Computed values

r²SCAN run on cubic Laves phase SrPd2 (No. 227), (111) face, top layer Sr, then 3 Pd finished: workfunction = 1.9 eV
r²SCAN run on L21 Co2CrAl, (111) face, top layer Cr, then Co finished: workfunction = 3.8 eV
r²SCAN run on rhombohedral Hf2AlN (No. 166), (0001) face, top layer Al, then Hf finished: workfunction = 4.1 eV
r2SCAN+rVV10 run on monoclinic Nb2Te3 (No. 12), (40-1) face, top layer Te, then Nb, Te and Nb finished: workfunction = 4.3 eV
r²SCAN run on Ca3YTi4O12 (Pm), (100) surface, ending in 2 O over O finished: workfunction = 3.0 eV
r²SCAN run on hexagonal V5P3 (No. 193), (0001) face, top layer 2 V, then V3P3 finished: workfunction = 3.4 eV
r²SCAN run on Sc8Te3 (C2/m), (20-1) surface, ending in ScTe over Sc finished: workfunction = 3.5 eV
r²SCAN run on rhombohedral HfZrCN (No. 160), (0001) face, top layer Zr, then C finished: workfunction = 4.5 eV
r²SCAN run on monoclinic Ca2Ir2Si (No. 15), (110) face, top layer Ca, then Ir finished: workfunction = 2.8 eV
r²SCAN run on monoclinic LiSr3IrO6 (No. 15), (110) face, top layer Sr, then O finished: workfunction = 2.5 eV
r²SCAN run on hexagonal TaNbGaC (No. 186), (0001) face, top layer Ta, then C finished: workfunction = 4.9 eV
r²SCAN run on Zr3Se (P42/n), (001) surface, ending in Se (out of ZrSe) over Zr (out of ZrSe) and Zr finished: workfunction = 3.5 eV
r2SCAN+rVV10 run on trigonal Sn4Te5 (No. 164), (10-10) face, top layer Sn2Te, then SnTe2 finished: workfunction = 4.6 eV
r²SCAN run on tetragonal SmRhSi3 (No. 107), (001) face, top layer Rh, then 2 Si finished: workfunction = 4.5 eV
r²SCAN run on tetragonal Mg2NiRh5B2 (No. 127), (110) face, top layer MgRh2, then B finished: workfunction = 4.5 eV
r²SCAN run on monoclinic Sr2LaPtO6 (No. 14), (010) face, top layer O, then O and Sr finished: workfunction = 5.1 eV